DFT results

SrCrMnP2 in I-4m2 by DFT (r2SCAN) -> resistivity times mean free path along worst axis 298 ×10⁻¹⁶ Ω m²